Computed values

[HSE06] α-LiSiON: calculated band gap = 7.14 eV
[r²SCAN] La4Ni2GaGe4 [C2/m]: unscreened plasma energy of free electrons = 2.26 eV, least unscreened plasma energy over polarisations = 1.86 eV, lowest plasmon = 13.81 eV, sunlight absorbed by an opaque piece = 46 %, daylight through a 10 nm film = 25 %, width of hyperbolic range = 0.00 eV
[r²SCAN+rVV10] C18H14ClN3 [P-1]: volume = 10.2 Å³ per atom
[r²SCAN+rVV10] MgSnAsP [Cc]: mean Bader basin volume (Mg) = 7.0 Å³, mean Bader basin volume (Sn) = 23.5 Å³, mean Bader basin volume (As) = 37.8 Å³, mean Bader basin volume (P) = 35.8 Å³
[r²SCAN+rVV10] BaPaZnP3 [P21/m]: mean electron effective mass = 0.79 electron masses
[r²SCAN] Zr8Sb [I4/mmm]: volume = 22.8 Å³ per atom
[r²SCAN] Li2SrCu2N2 [I41/amd]: nearest neighbours (Cu–N) = 1.84 Å, nearest neighbours (Li–N) = 2.06 Å, nearest neighbours (Sr–N) = 2.67 Å
[HSE06] Cs2CuNbS4 [Fddd]: calculated band gap = 2.97 eV